Relaxed structures from a DFT study of these cases:
- an O vacancy with added 2 H near the interface of SiO2 on Si(001) (model 3)
- an O vacancy near the interface of SiO2 on Si(001) (model 3)

They can include metastable forms and reference structures, such as a clean host or a free molecule. Learned potentials proposed many of the starting structures, and made any amorphous part.

A periodic cell (H8O68Si133, charge +1, net moment 1 μB), relaxed in r2SCAN:
209
Lattice="10.8886 0 0 0 10.8886 0 0.5359 0.1607 30.0152" pbc="T T T"
O 2.82 8.193 0.147
O 8.329 2.704 0.24
Si 4.407 4.103 0.629
Si 1.666 7.1 0.601
Si 3.938 9.316 0.624
Si 1.297 1.29 0.716
Si 9.149 9.099 0.745
Si 7.258 1.562 0.769
Si 9.443 3.776 0.823
Si 7.459 7.38 0.767
Si 2.828 5.411 1.845
Si 5.585 8.213 1.943
Si 2.84 0.037 1.969
Si 8.332 5.52 1.963
Si 0.101 8.207 1.967
Si 5.685 2.77 2.054
Si 8.309 10.847 2.096
Si 0.052 2.624 2.174
Si 4.236 1.389 3.33
Si 1.496 4.092 3.322
Si 4.228 6.766 3.261
Si 1.464 9.571 3.344
Si 6.991 4.167 3.396
Si 9.722 6.792 3.375
Si 6.848 9.57 3.41
Si 9.638 1.272 3.518
Si 2.859 8.158 4.637
Si 2.864 2.744 4.693
Si 0.169 5.439 4.739
Si 5.566 5.474 4.72
Si 8.287 8.17 4.69
Si 5.54 0.046 4.769
Si 8.299 2.743 4.76
Si 0.154 10.852 4.814
Si 1.511 1.381 6.092
Si 6.923 1.399 6.116
Si 4.217 4.102 6.076
Si 9.687 4.082 6.102
Si 1.524 6.824 6.069
Si 6.936 6.828 6.083
Si 4.181 9.524 6.066
Si 9.639 9.501 6.108
Si 8.302 5.448 7.433
Si 2.867 5.465 7.446
Si 0.136 8.156 7.442
Si 5.566 8.192 7.438
Si 2.847 10.893 7.446
Si 0.146 2.721 7.466
Si 5.567 2.757 7.46
Si 8.297 10.902 7.452
Si 4.206 1.383 8.793
Si 9.659 1.365 8.832
Si 1.513 4.087 8.805
Si 6.945 4.104 8.82
Si 4.221 6.83 8.822
Si 9.67 6.794 8.797
Si 1.477 9.538 8.809
Si 6.92 9.555 8.809
Si 8.288 8.158 10.128
Si 2.875 2.738 10.178
Si 8.29 2.73 10.192
Si 11.031 5.429 10.15
Si 5.587 5.465 10.179
Si 2.849 8.201 10.178
Si 5.562 10.941 10.156
Si 11.024 10.891 10.194
Si 1.525 1.372 11.542
Si 9.68 4.088 11.532
Si 1.506 6.779 11.507
Si 6.948 6.824 11.54
Si 9.622 9.508 11.499
Si 4.206 9.605 11.524
Si 6.882 1.403 11.563
Si 4.247 4.094 11.553
Si 10.966 8.091 12.817
Si 5.583 8.249 12.838
Si 8.223 10.852 12.835
Si 11.053 2.731 12.879
Si 8.297 5.423 12.893
Si 2.905 5.468 12.897
Si 5.564 2.779 13.007
Si 2.896 10.956 12.96
Si 9.598 1.335 14.096
Si 1.453 9.456 14.083
Si 1.554 4.095 14.248
Si 4.279 6.902 14.214
Si 9.613 6.793 14.266
Si 6.881 9.555 14.297
Si 4.212 1.452 14.446
Si 6.972 4.15 14.369
Si 10.931 10.763 15.342
Si 2.834 8.226 15.521
Si 8.352 2.646 15.599
Si 10.988 5.39 15.564
Si 8.254 8.155 15.622
Si 5.76 5.771 15.651
Si 3.013 3.037 15.804
Si 5.612 10.949 15.763
O 1.095 0.856 16.134
Si 1.754 6.527 16.685
Si 10.107 3.62 16.804
Si 9.509 9.657 16.809
Si 4.44 4.455 16.93
Si 4.032 9.638 16.927
Si 7.39 1.052 17.075
Si 0.818 1.986 17.26
O 2.311 2.635 17.29
Si 6.949 7.079 17.267
O 8.47 10.759 17.439
O 5.543 3.469 17.643
H 3.12 10.516 17.716
H 3.684 5.152 18.018
O 10.232 8.861 18.079
H 9.776 4.028 18.18
O 1.233 7.009 18.391
Si 5.417 8.497 18.373
O 7.158 1.763 18.54
O 11.179 1.197 18.57
Si 6.535 3.22 18.878
O 7.67 4.382 19.005
O 9.607 6.396 18.988
Si 10.627 7.631 19.015
H 1.935 6.953 19.066
Si 8.01 5.968 19.157
O 6.058 9.744 19.252
O 4.705 7.494 19.487
Si 10.892 1.215 20.157
O 5.698 3.207 20.241
O 9.309 1.114 20.521
O 11.117 8.116 20.458
O 4.718 0.786 20.653
O 0.606 2.595 20.705
O 7.727 6.349 20.72
Si 5.665 10.37 20.704
O 0.707 10.763 20.767
O 3.197 2.882 21.005
Si 4.535 7.652 21.104
Si 4.695 2.329 21.155
O 1.588 4.94 21.387
O 3.003 7.205 21.406
Si 10.96 9.429 21.428
O 7.031 10.814 21.421
O 4.853 9.195 21.491
Si 8.595 0.176 21.646
Si 1.747 3.313 21.584
O 9.365 9.634 21.612
O 5.503 6.682 21.94
Si 6.997 6.107 22.163
Si 2.331 6.037 22.322
O 6.97 4.537 22.574
O 5.244 2.492 22.668
O 0.81 9.148 22.818
O 8.797 0.861 23.081
O 1.491 2.828 23.095
O 3.49 5.229 23.096
O 1.359 6.676 23.427
O 7.673 6.942 23.369
Si 6.213 3.462 23.54
H 1.952 3.229 23.841
Si 0.656 8.025 23.978
O 10 7.696 24.195
O 7.236 2.529 24.364
Si 8.107 1.171 24.505
O 5.339 4.293 24.619
Si 3.937 5.083 24.641
Si 8.569 7.192 24.7
O 7.177 10.789 24.929
O 2.748 4.19 25.295
O 4.086 6.538 25.311
O 1.308 8.551 25.334
O 9.317 1.425 25.54
O 8.719 5.793 25.512
O 7.969 8.355 25.66
O 5.447 8.805 25.719
H 2.811 10.533 25.809
Si 6.888 9.537 25.93
O 0.765 2.68 26.156
Si 4.556 7.632 26.418
Si 2.137 9.396 26.443
Si 2.045 3.554 26.612
Si 10.166 2.224 26.653
O 9.365 3.599 26.99
Si 8.981 5.178 26.993
O 3.249 8.357 27.044
O 3.137 2.605 27.323
O 5.31 4.139 27.408
O 6.938 10.158 27.43
O 5.413 6.816 27.531
O 1.648 4.776 27.582
O 1.12 9.952 27.572
O 5.394 1.432 27.728
O 10.202 6.023 27.673
O 7.619 5.356 27.837
O 10.371 1.181 27.881
Si 4.587 2.805 28.006
Si 6.035 5.429 28.102
Si 6.162 0.217 28.492
Si 0.591 5.523 28.549
Si 11.038 10.76 28.585
O 9.926 9.736 29.183
O 1.386 6.722 29.284
H 7.705 7.305 29.349
O 5.099 10.184 29.296
O 7.222 0.914 29.485
O 4.43 3.099 29.593
O 10.914 4.443 29.601
H 2.352 2.388 29.732
O 5.772 5.344 29.705
O 0.964 0.334 29.898

A periodic cell (H8O68Si133, charge +1, net moment 1 μB), relaxed in r2SCAN:
209
Lattice="10.8886 0 0 0 10.8886 0 0.5359 0.1607 30.0152" pbc="T T T"
O 2.822 8.182 0.142
O 8.33 2.698 0.234
Si 4.397 4.105 0.627
Si 1.664 7.093 0.595
Si 3.94 9.305 0.616
Si 1.29 1.274 0.705
Si 9.141 9.091 0.735
Si 7.254 1.559 0.759
Si 9.445 3.767 0.818
Si 7.457 7.368 0.757
Si 2.823 5.406 1.845
Si 5.585 8.2 1.934
Si 2.838 0.025 1.957
Si 5.681 2.765 2.043
Si 8.334 5.511 1.954
Si 0.097 8.201 1.955
Si 8.303 10.838 2.085
Si 0.056 2.612 2.165
Si 4.236 1.376 3.316
Si 1.498 4.078 3.316
Si 4.231 6.753 3.256
Si 1.465 9.558 3.335
Si 6.994 4.155 3.385
Si 9.725 6.781 3.365
Si 6.849 9.556 3.4
Si 9.641 1.257 3.505
Si 2.863 8.144 4.626
Si 2.868 2.727 4.683
Si 8.303 2.728 4.745
Si 0.172 5.425 4.727
Si 5.572 5.458 4.713
Si 8.291 8.157 4.68
Si 5.541 0.032 4.754
Si 0.156 10.837 4.805
Si 1.516 1.364 6.083
Si 6.927 1.382 6.097
Si 4.226 4.079 6.066
Si 9.692 4.065 6.088
Si 1.532 6.804 6.055
Si 6.944 6.813 6.073
Si 4.186 9.507 6.053
Si 9.643 9.483 6.101
Si 5.577 2.73 7.449
Si 2.878 5.444 7.43
Si 8.312 5.43 7.42
Si 0.145 8.133 7.429
Si 5.572 8.176 7.426
Si 2.851 10.871 7.433
Si 8.297 10.889 7.437
Si 0.152 2.706 7.455
Si 4.217 1.349 8.781
Si 9.663 1.348 8.816
Si 1.529 4.066 8.792
Si 6.958 4.081 8.801
Si 4.23 6.807 8.806
Si 9.687 6.767 8.787
Si 1.485 9.512 8.795
Si 6.926 9.539 8.796
Si 11.058 5.41 10.146
Si 8.305 8.143 10.102
Si 2.886 2.706 10.158
Si 8.304 2.72 10.181
Si 5.602 5.441 10.156
Si 2.854 8.168 10.165
Si 5.56 10.905 10.16
Si 11.024 10.866 10.167
Si 1.528 1.336 11.509
Si 6.891 1.386 11.538
Si 4.257 4.071 11.522
Si 9.713 4.067 11.526
Si 1.518 6.764 11.52
Si 6.972 6.803 11.501
Si 9.637 9.482 11.482
Si 4.202 9.551 11.53
Si 10.977 8.087 12.831
Si 5.595 8.176 12.825
Si 8.227 10.828 12.798
Si 11.078 2.685 12.867
Si 2.926 5.427 12.889
Si 8.358 5.458 12.859
Si 2.848 10.893 12.937
Si 5.575 2.767 12.977
Si 9.633 1.264 14.069
Si 1.562 4.066 14.239
Si 4.319 6.814 14.235
Si 1.454 9.404 14.158
Si 6.894 9.513 14.239
Si 7.049 4.144 14.277
Si 9.651 6.797 14.308
Si 4.193 1.391 14.351
Si 10.92 10.734 15.436
Si 8.418 2.67 15.488
Si 2.85 8.109 15.527
Si 11.065 5.399 15.583
Si 8.291 8.226 15.643
Si 5.559 10.882 15.637
Si 3.028 2.935 15.748
Si 5.92 5.728 15.657
O 1.089 0.928 16.09
Si 4.32 4.568 16.682
Si 7.229 1.178 16.824
Si 10.107 3.649 16.797
Si 1.629 6.664 16.915
Si 3.989 9.621 16.879
Si 9.373 9.812 16.959
Si 0.834 2.023 17.257
O 2.362 2.627 17.285
Si 6.93 7.185 17.263
O 8.302 10.977 17.409
H 2.598 5.709 17.579
H 3.058 10.549 17.582
O 6.661 2.051 18.108
O 0.914 7.514 18.107
H 9.68 4.024 18.159
O 4.856 3.99 18.325
Si 5.36 8.56 18.388
O 9.759 9.1 18.391
O 11.208 1.19 18.547
O 7.494 4.509 18.836
Si 6.375 3.376 18.931
H 4.111 3.764 18.925
O 9.546 6.468 18.975
Si 10.504 7.792 19.003
Si 7.966 6.075 19.134
O 5.971 9.841 19.241
O 4.761 7.524 19.53
Si 10.953 1.237 20.141
O 5.944 3.054 20.42
O 9.366 1.224 20.522
O 10.996 8.15 20.499
O 0.764 2.602 20.625
O 7.699 6.285 20.728
Si 5.668 10.405 20.735
O 4.653 0.783 20.796
O 3.37 3.063 20.814
O 0.719 10.78 20.774
Si 4.566 7.674 21.144
Si 4.75 2.328 21.255
O 7.055 10.942 21.333
O 1.639 4.969 21.372
Si 10.936 9.463 21.449
Si 1.889 3.359 21.49
O 3.035 7.287 21.484
Si 8.607 0.306 21.643
O 4.962 9.196 21.556
O 9.362 9.768 21.705
O 5.505 6.659 21.967
Si 6.999 6.094 22.19
Si 2.334 6.09 22.321
O 6.967 4.534 22.645
O 5.158 2.554 22.792
O 0.805 9.181 22.834
O 1.79 2.741 22.969
O 8.715 1.046 23.061
O 3.477 5.27 23.116
O 1.315 6.685 23.409
O 7.699 6.953 23.363
Si 6.179 3.511 23.64
H 2.136 3.196 23.747
Si 0.656 8.049 23.98
O 10.002 7.74 24.237
Si 8.064 1.214 24.527
O 7.155 2.556 24.491
O 5.324 4.396 24.682
Si 3.894 5.136 24.667
Si 8.573 7.208 24.708
O 7.177 10.784 24.893
O 2.723 4.191 25.28
O 3.995 6.586 25.348
O 1.345 8.549 25.329
O 9.291 1.429 25.55
O 8.722 5.803 25.512
O 7.946 8.356 25.667
O 5.429 8.818 25.712
H 2.79 10.572 25.808
Si 6.872 9.547 25.914
O 0.741 2.675 26.142
Si 4.529 7.666 26.438
Si 2.131 9.427 26.444
Si 2.019 3.555 26.596
Si 10.145 2.231 26.659
O 9.352 3.61 26.992
Si 8.965 5.188 26.996
O 3.252 8.422 27.084
O 3.112 2.614 27.315
O 5.282 4.147 27.414
O 6.925 10.186 27.405
O 5.392 6.828 27.53
O 1.619 4.782 27.557
O 1.087 9.971 27.552
O 5.364 1.439 27.733
O 10.178 6.032 27.692
O 7.594 5.362 27.822
O 10.35 1.195 27.892
Si 4.559 2.813 28.008
Si 6.012 5.438 28.099
Si 6.149 0.226 28.484
Si 0.578 5.523 28.546
Si 11.014 10.764 28.582
O 9.905 9.732 29.172
O 1.386 6.715 29.278
H 7.704 7.294 29.339
O 5.103 10.176 29.29
O 7.215 0.922 29.47
O 4.402 3.107 29.594
O 10.918 4.434 29.596
H 2.339 2.36 29.707
O 5.758 5.349 29.703
O 0.942 0.319 29.9

A periodic cell (H8O68Si133, charge +2), relaxed in r2SCAN:
209
Lattice="10.8886 0 0 0 10.8886 0 0.5359 0.1607 30.0152" pbc="T T T"
O 2.827 8.188 0.146
O 8.336 2.7 0.242
Si 4.412 4.102 0.628
Si 1.67 7.098 0.596
Si 3.946 9.31 0.617
Si 1.301 1.284 0.714
Si 9.152 9.092 0.742
Si 7.265 1.558 0.767
Si 9.45 3.772 0.822
Si 7.465 7.372 0.764
Si 2.832 5.408 1.843
Si 5.591 8.206 1.938
Si 2.848 0.031 1.963
Si 8.339 5.515 1.962
Si 0.106 8.203 1.964
Si 5.691 2.766 2.051
Si 8.316 10.84 2.093
Si 0.062 2.621 2.172
Si 4.244 1.381 3.322
Si 1.504 4.087 3.319
Si 4.235 6.759 3.256
Si 1.473 9.564 3.339
Si 6.999 4.16 3.393
Si 9.73 6.786 3.371
Si 6.856 9.562 3.404
Si 9.648 1.264 3.511
Si 2.868 8.15 4.63
Si 2.873 2.735 4.685
Si 0.178 5.432 4.735
Si 5.574 5.466 4.715
Si 8.295 8.163 4.683
Si 5.548 0.038 4.761
Si 8.308 2.734 4.754
Si 0.163 10.844 4.809
Si 1.521 1.372 6.085
Si 6.932 1.389 6.107
Si 4.226 4.09 6.068
Si 9.696 4.072 6.095
Si 1.535 6.815 6.063
Si 6.946 6.819 6.075
Si 4.19 9.514 6.057
Si 9.647 9.492 6.101
Si 8.313 5.439 7.424
Si 2.877 5.452 7.439
Si 0.145 8.146 7.433
Si 5.576 8.181 7.429
Si 2.855 10.881 7.436
Si 8.304 10.893 7.444
Si 0.155 2.711 7.458
Si 5.577 2.746 7.451
Si 4.215 1.369 8.781
Si 9.669 1.355 8.823
Si 1.521 4.076 8.799
Si 6.958 4.092 8.808
Si 4.235 6.814 8.811
Si 9.679 6.784 8.79
Si 1.486 9.526 8.798
Si 6.929 9.544 8.8
Si 11.04 5.421 10.146
Si 8.3 8.15 10.12
Si 5.567 10.927 10.146
Si 2.883 2.721 10.166
Si 8.302 2.723 10.183
Si 5.607 5.454 10.17
Si 2.856 8.18 10.161
Si 11.031 10.877 10.181
Si 1.532 1.356 11.528
Si 6.897 1.387 11.543
Si 4.258 4.082 11.53
Si 9.691 4.079 11.531
Si 1.511 6.773 11.504
Si 6.967 6.812 11.535
Si 9.635 9.495 11.492
Si 4.211 9.578 11.505
Si 10.974 8.082 12.823
Si 5.595 8.233 12.824
Si 8.234 10.841 12.821
Si 11.061 2.713 12.869
Si 2.918 5.449 12.879
Si 8.334 5.44 12.906
Si 2.878 10.905 12.934
Si 5.571 2.763 12.978
Si 9.61 1.32 14.084
Si 1.445 9.437 14.114
Si 1.563 4.086 14.229
Si 4.275 6.89 14.197
Si 6.998 4.12 14.34
Si 9.654 6.795 14.31
Si 6.901 9.531 14.274
Si 4.233 1.379 14.372
Si 10.936 10.777 15.369
Si 2.845 8.212 15.535
Si 8.388 2.649 15.585
Si 11.038 5.376 15.608
Si 5.856 5.844 15.616
Si 8.279 8.181 15.644
Si 2.992 2.909 15.723
Si 5.622 10.915 15.718
O 1.107 0.905 16.117
Si 4.574 4.318 16.599
Si 10.113 3.622 16.841
Si 1.787 6.54 16.775
Si 4.034 9.652 16.917
Si 9.491 9.717 16.859
Si 7.349 1.084 17.015
H 2.894 5.578 17.231
Si 0.844 2.003 17.284
O 2.347 2.659 17.259
Si 6.962 7.129 17.304
O 8.437 10.823 17.474
H 3.114 10.551 17.669
O 5.18 3.773 17.975
O 10.202 8.893 18.119
H 9.742 4.026 18.208
O 6.931 1.879 18.383
O 1.232 7.042 18.433
Si 5.391 8.526 18.392
O 0.35 1.182 18.582
Si 6.414 3.304 18.936
O 7.597 4.418 18.949
O 9.599 6.407 18.984
Si 10.602 7.657 19.05
H 1.914 7.019 19.135
Si 8.001 5.984 19.179
O 6.023 9.773 19.263
O 4.682 7.502 19.48
Si 10.918 1.21 20.172
O 5.777 3.156 20.381
O 9.325 1.113 20.498
O 11.094 8.125 20.492
O 4.697 0.774 20.735
O 0.634 2.594 20.704
O 7.748 6.312 20.748
Si 5.66 10.37 20.742
O 0.722 10.759 20.79
O 3.223 2.898 21.034
Si 4.534 7.635 21.111
Si 4.7 2.313 21.253
O 1.594 4.939 21.396
O 2.998 7.198 21.404
O 7.045 10.822 21.405
O 4.877 9.168 21.513
Si 10.965 9.44 21.474
Si 1.762 3.316 21.605
Si 8.602 0.208 21.654
O 9.374 9.667 21.66
O 5.504 6.642 21.908
Si 6.995 6.082 22.191
Si 2.333 6.034 22.339
O 6.969 4.519 22.613
O 5.222 2.48 22.769
O 0.825 9.147 22.851
O 8.775 0.938 23.066
O 1.493 2.822 23.106
O 3.499 5.233 23.109
O 1.361 6.674 23.438
O 7.651 6.943 23.384
Si 6.212 3.465 23.609
H 1.942 3.217 23.864
Si 0.651 8.013 24.004
O 9.991 7.681 24.175
O 7.233 2.54 24.438
Si 8.113 1.182 24.523
O 5.345 4.331 24.66
Si 3.93 5.098 24.663
Si 8.566 7.186 24.709
O 7.201 10.778 24.912
O 2.745 4.19 25.3
O 4.061 6.559 25.32
O 1.284 8.521 25.373
O 9.339 1.41 25.541
O 8.718 5.784 25.513
O 7.98 8.352 25.669
O 5.457 8.806 25.714
H 2.78 10.525 25.774
Si 6.898 9.537 25.927
O 0.769 2.679 26.164
Si 4.559 7.645 26.425
Si 2.131 9.396 26.449
Si 2.048 3.552 26.621
Si 10.171 2.221 26.662
O 9.361 3.591 26.989
Si 8.98 5.17 26.996
O 3.262 8.383 27.055
O 3.141 2.602 27.326
O 5.307 4.141 27.416
O 6.948 10.167 27.421
O 5.416 6.818 27.529
O 1.657 4.776 27.589
O 1.129 9.964 27.583
O 5.398 1.433 27.732
O 10.204 6.016 27.671
O 7.62 5.354 27.839
O 10.371 1.184 27.895
Si 4.59 2.803 28.011
Si 6.035 5.431 28.104
Si 6.169 0.217 28.489
Si 0.593 5.523 28.549
Si 11.037 10.76 28.594
O 9.926 9.728 29.181
O 1.385 6.725 29.284
H 7.713 7.295 29.347
O 5.11 10.177 29.293
O 7.229 0.91 29.486
O 4.431 3.096 29.599
O 10.92 4.443 29.603
H 2.353 2.373 29.72
O 5.772 5.348 29.708
O 0.951 0.327 29.918

A periodic cell (H8O68Si133), relaxed in r2SCAN:
209
Lattice="10.8886 0 0 0 10.8886 0 0.5359 0.1607 30.0152" pbc="T T T"
O 2.815 8.195 0.146
O 8.323 2.706 0.24
Si 4.406 4.104 0.629
Si 1.663 7.1 0.604
Si 3.933 9.318 0.628
Si 1.294 1.294 0.717
Si 9.148 9.104 0.747
Si 7.253 1.564 0.773
Si 9.437 3.779 0.826
Si 7.456 7.385 0.77
Si 2.826 5.412 1.848
Si 5.581 8.216 1.946
Si 2.834 0.039 1.973
Si 8.328 5.523 1.967
Si 0.098 8.208 1.97
Si 5.68 2.772 2.058
Si 8.305 10.849 2.099
Si 0.046 2.624 2.175
Si 4.231 1.391 3.336
Si 1.492 4.092 3.326
Si 4.225 6.768 3.266
Si 6.987 4.17 3.401
Si 9.718 6.795 3.38
Si 1.46 9.572 3.35
Si 6.845 9.572 3.416
Si 9.633 1.275 3.523
Si 2.856 8.16 4.643
Si 2.86 2.746 4.701
Si 0.167 5.441 4.744
Si 5.562 5.476 4.728
Si 8.284 8.173 4.698
Si 5.537 0.049 4.775
Si 8.295 2.746 4.767
Si 0.15 10.855 4.821
Si 1.507 1.382 6.101
Si 6.919 1.402 6.124
Si 4.212 4.105 6.087
Si 9.684 4.084 6.109
Si 1.521 6.826 6.076
Si 6.933 6.83 6.092
Si 4.178 9.526 6.073
Si 9.636 9.503 6.117
Si 8.3 5.45 7.442
Si 5.562 8.194 7.447
Si 0.142 2.724 7.476
Si 5.565 2.76 7.47
Si 2.863 5.47 7.457
Si 0.134 8.158 7.452
Si 2.844 10.895 7.455
Si 8.293 10.905 7.462
Si 4.201 1.387 8.802
Si 9.656 1.369 8.844
Si 1.506 4.092 8.818
Si 6.945 4.106 8.832
Si 4.219 6.832 8.835
Si 9.667 6.797 8.808
Si 1.476 9.538 8.82
Si 6.914 9.559 8.819
Si 8.283 8.161 10.136
Si 5.556 0.058 10.167
Si 2.872 2.744 10.188
Si 8.288 2.734 10.208
Si 11.023 5.434 10.169
Si 5.587 5.467 10.192
Si 2.846 8.201 10.195
Si 11.025 10.896 10.203
Si 1.504 6.777 11.527
Si 9.621 9.51 11.501
Si 4.202 9.613 11.54
Si 1.527 1.378 11.552
Si 6.874 1.409 11.577
Si 4.247 4.096 11.567
Si 9.672 4.093 11.557
Si 6.949 6.825 11.553
Si 10.959 8.1 12.824
Si 5.579 8.248 12.845
Si 8.22 10.855 12.836
Si 11.064 2.74 12.892
Si 8.285 5.428 12.926
Si 2.909 5.465 12.917
Si 2.893 0.079 12.978
Si 5.559 2.782 13.031
Si 9.59 1.348 14.092
Si 1.458 9.458 14.088
Si 4.258 6.93 14.229
Si 1.558 4.095 14.278
Si 9.633 6.784 14.282
Si 6.881 9.555 14.298
Si 6.94 4.165 14.41
Si 4.207 1.464 14.482
Si 10.918 10.762 15.322
Si 2.749 8.174 15.539
Si 8.354 2.658 15.603
Si 11.069 5.465 15.592
Si 8.255 8.144 15.611
Si 5.683 5.773 15.7
Si 5.613 10.939 15.77
Si 3.025 3.065 15.872
O 1.073 0.853 16.127
Si 2.034 6.284 16.736
Si 10.129 3.665 16.759
Si 9.519 9.639 16.795
Si 4.015 9.598 16.888
Si 7.408 1.04 17.073
Si 4.388 4.493 17.068
Si 0.79 1.992 17.24
O 2.296 2.595 17.323
Si 6.952 7.071 17.256
O 8.484 10.739 17.441
O 5.674 3.481 17.51
H 3.142 10.49 17.709
O 10.274 8.834 18.04
H 9.787 4.03 18.147
Si 5.416 8.488 18.346
H 3.918 4.888 18.42
O 1.283 6.962 18.415
O 7.183 1.748 18.546
O 11.124 1.212 18.551
Si 6.561 3.223 18.816
O 7.7 4.374 19.035
O 9.626 6.39 18.971
Si 10.687 7.597 18.964
Si 8.034 5.965 19.138
H 1.939 6.893 19.129
O 6.049 9.743 19.231
O 4.722 7.491 19.48
Si 10.865 1.22 20.135
O 5.656 3.219 20.148
O 11.115 8.109 20.43
O 9.288 1.123 20.526
O 4.709 0.791 20.623
O 0.588 2.593 20.699
O 7.739 6.37 20.703
Si 5.653 10.373 20.675
O 0.683 10.765 20.738
O 3.183 2.881 20.991
Si 4.69 2.343 21.092
Si 4.541 7.657 21.086
O 1.579 4.941 21.381
O 3.01 7.204 21.398
Si 10.943 9.42 21.382
O 7.012 10.814 21.414
O 4.84 9.205 21.476
Si 8.579 0.164 21.629
Si 1.735 3.312 21.566
O 9.347 9.622 21.58
O 5.511 6.699 21.941
Si 7.009 6.125 22.136
Si 2.328 6.04 22.305
O 5.26 2.513 22.602
O 6.982 4.555 22.555
O 0.788 9.153 22.784
O 8.792 0.824 23.078
O 1.482 2.834 23.083
O 3.483 5.228 23.086
O 1.362 6.687 23.415
O 7.685 6.95 23.357
Si 6.217 3.468 23.495
H 1.956 3.235 23.819
Si 0.658 8.04 23.95
O 10.01 7.704 24.213
O 7.232 2.527 24.325
Si 8.099 1.171 24.487
O 5.337 4.278 24.591
Si 3.941 5.079 24.623
Si 8.571 7.2 24.69
O 7.162 10.802 24.941
O 2.754 4.194 25.295
O 4.101 6.53 25.301
O 1.327 8.586 25.294
O 9.308 1.438 25.524
O 8.714 5.802 25.51
O 7.964 8.362 25.652
O 5.441 8.808 25.722
H 2.833 10.548 25.837
Si 6.882 9.541 25.929
O 0.764 2.684 26.15
Si 4.553 7.627 26.41
Si 2.141 9.401 26.433
Si 10.161 2.228 26.64
Si 2.045 3.558 26.606
O 9.364 3.604 26.982
Si 8.979 5.184 26.987
O 3.239 8.344 27.031
O 3.135 2.607 27.32
O 5.311 4.138 27.402
O 6.933 10.153 27.434
O 5.409 6.815 27.529
O 1.645 4.774 27.581
O 1.111 9.944 27.558
O 5.39 1.431 27.725
O 10.201 6.026 27.669
O 7.618 5.357 27.834
O 10.364 1.178 27.863
Si 4.586 2.806 28.002
Si 6.034 5.429 28.099
Si 6.158 0.217 28.494
Si 0.588 5.523 28.549
Si 11.037 10.762 28.574
O 9.927 9.742 29.183
O 1.383 6.72 29.285
O 5.092 10.188 29.298
H 7.702 7.31 29.351
O 7.217 0.918 29.485
O 4.431 3.101 29.588
O 10.905 4.444 29.598
H 2.355 2.402 29.745
O 5.77 5.343 29.701
O 0.973 0.346 29.876
